Crystal & Space group & Case & Theory & e²qQ/h of ²⁷Al [MHz] & N↑ − N↓ in the atom's Voronoi cell [electrons] \\
\hline
alpha-Al$_{2}$O$_{3}$ & R-3c & Ge-vacancy pair (Ge$_{Al}$–V$_{Al}$), charge -1, spin 1/2, about C1 symmetry, nucleus: Al with 6 O at 1.83 to 1.96 Å, 1.87 Å from the atom with the most spin & PBEsol on HSE06 geometries & -1.89 & -0.004 \\